Calculated properties

O vacancy with 2 neighboring O replaced by 2 N, near the a-SiO2/a-InGaZnO4 interface, in the amorphous SiO2, 0.3 Å away from interface 1 by r²SCAN (remark: one site in one model; a metastable level in HSE06; involves a charge at which two N have bonded as N2 or its anion; the defect moves or rebonds away from this site; includes a wider rearrangement of the stack; the same calculation in HSE06 missed its lab check) -> (+2/+1) charge transition level above the VBM of amorphous InGaZnO4 0.68 eV
single Mn adatom on unpassivated W-terminated WC(0001) by r²SCAN+rVV10 (remark: functionals disagree on its spin) -> nearest-neighbor W distance at the saddle point of the minimum-barrier hop 2.54 Å, Δz from the clean surface's topmost atom, at the saddle point of the hop with the lowest activation energy 2.10 Å, Bader partial charge at the lowest-barrier hop's transition state 0.29 e, absolute Hirshfeld spin moment of the adatom at the saddle point of the easiest hop 4.30 Bohr magnetons
wurtzite AlN [P63mc, no. 186], defect pair of a B-on-Al substitution and a Zr-on-Al substitution (B_Al–Zr_Al), global-minimum configuration found for each charge state by HSE06 (remark: not checked against measurements) -> CTL (+1/0) referenced to the valence band edge, cell volume changed hydrostatically by -1.5% 4.350 eV, CTL (+1/0) referenced to the valence band edge, cell volume changed hydrostatically by +1.5% 4.312 eV, defect level E(+1/0) − E_v, (001) biaxial strain of -2% 4.610 eV, defect level E(+1/0) − E_v, (001) biaxial strain of +2% 4.071 eV, CTL (+1/0) from the valence band edge at -1% strain, [100] uniaxial loading, most favourable orientation 4.372 eV, CTL (+1/0) from the valence band edge at +1% strain, [100] uniaxial loading, most favourable orientation 4.263 eV
non-crystalline In–Ga–Zn oxide with [In]:[Ga]:[Zn] = 2:3:1, Ga atom (bonded to 5 O; 3.62 Å from the defect) at an O vacancy (charge +2; the missing O was bonded to 2 In, 1 Ga and 1 Zn; nearest metals In at 2.0 Å, Zn at 2.0 Å, In at 2.4 Å, Ga at 2.6 Å and Ga at 3.6 Å) by HSE06 on r²SCAN geometries (remark: such values missed their lab check; a learned potential made the glass) -> C_Q(⁷¹Ga) -13.1 MHz
HfAl2O5 in the amorphous state, one Kr atom, at one cell's bottleneck, in a ring of 4 Al, 1 Hf and 5 O atoms, centred 1 Å from the nearest atom of the undisturbed glass, closest contact Kr to O 2.55 Å by r²SCAN+rVV10 (remark: a learned potential made the glass; bonds of the glass change; one of the path's saddles is unconfirmed, so the barrier may be too low; a lower path may be missing) -> site-to-site jump distance across the barrier 3.3 Å, largest net atomic displacement in the glass network on barrier crossing 1.8 Å, diffusion barrier of that individual hop from its less stable site, with coarser settings 1.08 eV, barrier height of that single hop above the lower of its two minima, at coarser numerical settings 2.00 eV
decomposition of surface-bound (CH3)2NNH2 to surface-bound CH3N(CH2)NH2 and hydrogen adatom on Co(0001) by r²SCAN+rVV10//rev-vdW-DF2 (remark: the same calculation in rev-vdW-DF2 missed its lab check) -> activation barrier relative to the adsorbed reactant 0.89 eV, apparent activation energy relative to the gas-phase reactant -0.62 eV
Al(acac)(CH3) adsorbed on Al/Cu-terminated θ-CuAl2(101), acac: acetylacetonate by rev-vdW-DF2 -> longest Al–O bond in the adsorbed species 1.87 Å, longest C–O bond in the adsorbed species 1.48 Å
SiO2 on Si3N4, Si atom (bonded to 4 N at 1.65 to 1.80 Å; 2.8 Å from the defect's centre; 3.4 Å into the amorphous Si3N4 from the interface) at interstitial O (charge -2; 3.2 Å into the amorphous Si3N4 from the interface) in a stack by HSE06 ΔSCF (remark: atoms' shifts narrowly missed their lab check; one small model of the interface; not converged with the cell's size; the frozen core made Si's shifts 12% too large in test molecules) -> ΔE_B(Si 2p) referenced to the average line position inside the a-Si3N4 layer without the defect -1.41 eV
amorphous oxide of Ga and Zn in the atomic ratio 2:1, Ga atom (bonded to 4 O at 1.79 to 1.88 Å), defect-free, melt-quenched sample 7 by HSE06 on r²SCAN geometries (remark: such values missed their lab check; a learned potential made the glass) -> C_Q(⁷¹Ga) 19.4 MHz
reaction Ni(CH3CH(CH3)NC(CH3)NC(CH3)CH3)(iPr-amd)* → Ni(iPr-amd)* + CH3CH(CH3)NC(CH3)NC(CH3)CH3* on Al-terminated Ni2Al3(10-11), iPr-amd: N,N'-diisopropylacetamidinate by harmonic transition-state theory on r²SCAN+rVV10//rev-vdW-DF2 (remark: the same calculation in rev-vdW-DF2 missed its lab check on barriers; the saddle has no imaginary mode on a rigid slab) -> log10 of the rate constant of the forward reaction in s⁻¹ at 200 °C 7.0, log10 of the rate constant of the forward reaction in s⁻¹ at 300 °C 8.0, log10 of the rate constant of the forward reaction in s⁻¹ at 400 °C 8.7, log10 of the reverse reaction rate per site in s⁻¹ at unit coverages and 300 °C -4.7
the aqueous cleavage of the B-O bond of [BF3-OSiH3]⁻ (a cluster model of borosilicate glass) by water, 3 further explicit waters, in pure water, direct path with no adduct by ωB97M-V/SMD//B3LYP-D4 (remark: this method missed its lab check) -> electronic energy of the reactant complex relative to the isolated reactants -33.8 kJ mol⁻¹, electronic energy of the transition state relative to the separated reactants (B-O forms and B-O breaks) 126.5 kJ/mol, electronic energy of the exit-channel complex relative to the separated-reactant asymptote -20.7 kJ mol⁻¹
aqueous oxidation of the Si-Sb bond of Si(OH)3-SbH2 (a cluster model of antimony-doped silicon) by HO2⁻, 3 additional explicit water molecules, 1 M etchant, stepwise oxidation by PBE0-D3(BJ)/SMD//B3LYP-D4 (remark: this method missed its lab check; the change with temperature is unreliable) -> log10 of the per-bond transition state theory rate in s⁻¹ at 80 °C in 1 M etchant 6.3
amorphous oxide of In and Ga in the atomic ratio 1:5, Ga atom (bonded to 4 O; 3.00 Å from the defect) at interstitial H (charge -1; as H on metal; nearest metals Ga at 1.6 Å, Ga at 2.3 Å, Ga at 2.4 Å, Ga at 2.8 Å and Ga at 3.0 Å) by LAK on r²SCAN geometries (remark: such values missed their lab check; a learned potential made the glass; usually not the lowest form at this charge) -> C_Q(⁷¹Ga) -20.2 MHz
amorphous In-Ga oxide (In:Ga = 2:1), In atom (bonded to 6 O; 3.71 Å from the defect) at interstitial H (charge -1; as H on metal; nearest metals In at 1.7 Å, Ga at 2.6 Å, In at 2.8 Å, In at 3.0 Å and In at 3.4 Å) by r²SCAN (remark: such values missed their lab check, which had only other elements; a learned potential made the glass; usually not the lowest form at this charge; includes a lasting rearrangement of the glass) -> ¹¹⁵In NMR quadrupolar coupling parameter C_Q -163 MHz, asymmetry η_Q of the quadrupole coupling tensor 0.61
Ge(110) whose top-layer Ge atoms each carry one H, etch step (*Ge)(*GeH)GeCl2 + Cl2(g) → (*GeH)GeCl3 + *GeCl (Cl2 breaking the Ge-Ge back bond; once the site has reacted with 1 HCl), surface unit cell of 1.36 nm² by r²SCAN+rVV10 -> zero-point vibrational energy correction to the reaction energy, separated reactants to product 0.04 eV
the reaction SiH3CH3* → CH3* + SiH3* on Si-terminated tetragonal MoSi2(112) precovered with 8.1 Cl per nm², 1.24 nm² cell by r²SCAN+rVV10//rev-vdW-DF2 (remark: the same calculation in rev-vdW-DF2 missed its lab check on clean surfaces' barriers; the layer has a lower arrangement that the search missed; the surface itself rearranges; the layer rearranges into a higher form than its reference, and a lower one may exist; may include a further rebuilding of the surface) -> apparent activation energy relative to the gas-phase reactant 2.34 eV, ΔE_TS relative to the clean surface (gas-phase reference for both) 1.40 eV
non-crystalline In–Ga–Zn oxide with [In]:[Ga]:[Zn] = 1:2:1, O atom (bonded to 2 Ga and 2 Zn; 2.72 Å from the defect) at an O vacancy holding one H (charge -1; as H on metal; the missing O was bonded to 2 Ga and 1 Zn; nearest metals Ga at 1.4 Å, Ga at 2.1 Å, Zn at 2.6 Å, Ga at 2.9 Å and Ga at 3.1 Å) by LAK on r²SCAN geometries (remark: such values missed their lab check; a learned potential made the glass; it may ionize in a larger cell; metals trap two of the electrons, and in HSE06 such forms are almost never as stable as charge +1) -> NQCC C_Q for ¹⁷O 1.85 MHz
hexagonal GaN, Os-on-Ga substitution (Os_Ga), charge +3, spin 1, about C3v symmetry, nucleus: Ga with 4 N at 1.94 to 1.96 Å, 4.55 Å from the atom with the most spin, mean of 3 alike by PBEsol on HSE06 geometries -> Voronoi atomic spin population ρ 0.001 electrons
gas-phase dissociative ionization e⁻ + Y(NMe2)2(OH) → Y(NMe2)2 + OH⁺ + 2 e⁻ by r²SCAN-D4//ωB97X-D3(BJ) (remark: not checked against measurements) -> thermochemical threshold at 0 K 18.19 eV
reaction RuF5* → RuF4* + F* on Al-terminated RuAl(100) precovered with 2.8 CH3CH(CH2)CH3 per nm², 1.07 nm² surface supercell by harmonic transition-state theory on r²SCAN+rVV10//rev-vdW-DF2 (remark: the same calculation in rev-vdW-DF2 missed its lab check on clean surfaces' barriers; it may split as it lands; may be too fast, as any rise to the separated fragments isn't counted) -> log10 of the rate constant of the forward reaction in s⁻¹ at 200 °C 4.9, log10 of the rate constant of the forward reaction in s⁻¹ at 300 °C 6.4, log10 of the rate constant of the forward reaction in s⁻¹ at 400 °C 7.4
initially bare amorphous HfO2, then modified (added HBr: 5.0 per nm²), recoil ejection of H2O from the surface, kick along the outward normal to the group H2O as a whole, which has 1 O-Hf bond to the surface and whose O lies 3.60 Å below the highest atom, 1.19 nm² cell at 0 K by RPBE on r²SCAN geometries (remark: not checked against measurements; a learned potential made the glass) -> rigid separation energy of neutral H2O from the surface (no atoms relaxed) 0.69 eV
crystalline GaAs (F-43m) containing 6.25 Sb_As impurities per hundred As sites (1.4×10²¹ cm⁻³), neutral dopants on a regular lattice, r2SCAN cell of the dopant-free crystal, SOC off by LAK on r²SCAN geometries (remark: not checked against measurements) -> number of free charge carriers in the host bands per impurity atom 0.00
reaction Rh(C2H4)2(acac)* → Rh(C2H4)2* + acac* on Rh(111) precovered with 1.3 acac per nm², 1.57 nm² cell, acac: acetylacetonate by harmonic transition-state theory on rev-vdW-DF2 (remark: this method missed its lab check on clean surfaces' barriers; may be too fast, as any rise to the separated fragments isn't counted) -> log10 of the rate constant of the forward reaction in s⁻¹ at 200 °C 7.4, log10 of the rate constant of the forward reaction in s⁻¹ at 300 °C 8.4, log10 of the rate constant of the forward reaction in s⁻¹ at 400 °C 9.2
(0001) surface of β-Si3N4 terminated by OH (6.0 nm⁻²) and NH (6.0 nm⁻²), etch step (*N)2(*NH)Si(OH) + HF(g) + H2O(g) → (*N)(*NH)SiF(OH) + *NH + H2O(g) (HF breaking the Si-N back bond (to *N), with H2O as the proton's relay), 1.50 nm² supercell by r²SCAN+rVV10 (remark: not checked against measurements; the surface is metastable, as it has a lower form) -> coadsorption energy E_coads of both reactant molecules (negative = bound) -1.31 eV, ΔE (separated reactants → separated products) -0.15 eV, ΔE_r for the most favorable site identified (isolated reactants → isolated products) -0.35 eV, reaction energy from separated reactants to adsorbed products -0.69 eV
4H-SiC(000-1), with one H on each top C atom, after adsorbing 1.0 HF per nm², reaction HF(g) → HF(surface, split or whole), 0.98 nm² cell by rev-vdW-DF2//r²SCAN+rVV10 (remark: r2SCAN+rVV10 missed its lab check on metals; a rebuilt layer, which a real surface needn't reach; on the hexagonally stacked one of this polytype's two terraces) -> average reaction energy from zero to this coverage -0.82 eV
amorphous In-Zn oxide (In:Zn = 2:1), Zn atom (bonded to 4 O at 1.89 to 2.16 Å), defect-free, quenched sample 6 by HSE06 on r²SCAN geometries (remark: such values missed their lab check; a learned potential made the glass) -> ⁶⁷Zn C_Q 24.2 MHz
InGaZnO4 in the amorphous state, reaction In-O + H2 → In-H + H-O of one molecule with one In-O bond, for one 2.09 Å bond chosen for a low-energy transition state, attacked In bonded to 5 O, leaving O bonded to 1 Zn and 2 In at 93° and 132° to that bond by r²SCAN+rVV10 (remark: this method missed its lab check on reaction energies; a learned potential made the glass; other bonds change too; the search is unsure in glasses with a metal; reducing the cations instead may be far more favourable; includes a lasting rearrangement of the glass) -> E(product) − E(empty glass) − E(free molecule) 0.10 eV
gas-phase insertion TiCpCl3 + SiF2 → Ti(SiClF2)CpCl2 by transition-state theory with Eckart tunneling on PBE0-D3(BJ)//ωB97X-D3(BJ) (remark: the same calculation in ωB97M-V missed its lab check on rates; overstated, as the saddle lies below the reactants; may be far slower at low pressure) -> log10 of the bimolecular rate constant in cm³/(molecule·s) at 100 °C (high-pressure limit) -14.8, log10 of the bimolecular rate constant in cm³/(molecule·s) at 200 °C (high-pressure limit) -15.0, log10 of the bimolecular rate constant in cm³/(molecule·s) at 300 °C (high-pressure limit) -15.1, log10 of the bimolecular rate constant in cm³/(molecule·s) at 400 °C (high-pressure limit) -15.1
Al substituting for Mo at the coincidence interface of tetragonal MoSi2(110) with TiN(001), most stable site, one solute atom per 1.06 nm², matched at 6:12 surface cells, rotated by 1.7°, TiN strained by 2.7% and -3.8% by r²SCAN (remark: an idealized interface, with no sites tried inside the TiN; a lower, rearranged form isn't counted) -> nearest Si neighbour distance from the Al solute 2.54 Å, nearest Ti neighbour distance from the Al solute 2.96 Å, nearest Mo neighbour distance from the Al solute 3.02 Å, nearest N neighbour distance from the Al solute 3.10 Å, Bader charge on the Al solute atom 1.42 e, site volume of the Al solute from Voronoi tessellation 15.6 Å³
vapor-phase ligand metathesis of SiF3CH2CH3 with Zn(C2H5)2 giving SiF2(CH2CH3)2 and Zn(C2H5)F by ωB97M-V//ωB97X-D3(BJ) (remark: not checked against measurements) -> enthalpy change from reactants to products at 298 K 31.7 kJ mol⁻¹, molar Gibbs energy change on reaction at 100 °C and a pressure of 1 bar 34.6 kJ mol⁻¹, molar Gibbs energy change on reaction at 200 °C and a pressure of 1 bar 35.1 kJ mol⁻¹, molar Gibbs energy change on reaction at 300 °C and a pressure of 1 bar 35.6 kJ mol⁻¹, molar Gibbs energy change on reaction at 400 °C and a pressure of 1 bar 36.1 kJ mol⁻¹
amorphous In2O3, O atom (bonded to 3 In at 2.12 to 2.23 Å), defect-free, quenched sample 7 by r²SCAN (remark: such values missed their lab check; a learned potential made the glass) -> NQCC C_Q for ¹⁷O 2.79 MHz, asymmetry η_Q of the quadrupole coupling tensor 0.64
elementary step NbF5* → NbF4* + F* on the Si termination of NbSi2(10-12) at 5.2 nm⁻² I precoverage, 1.53 nm² surface supercell by harmonic transition-state theory on r²SCAN+rVV10//rev-vdW-DF2 (remark: the same calculation in rev-vdW-DF2 missed its lab check on clean surfaces' barriers; any barrier to entering the layer is left out; the saddle is mainly another motion than the bond's breaking; may be too fast, as any rise to the separated fragments isn't counted) -> log10 of the probability of reaction per impinging gas molecule at 300 °C, provided the layer does not block it -2.0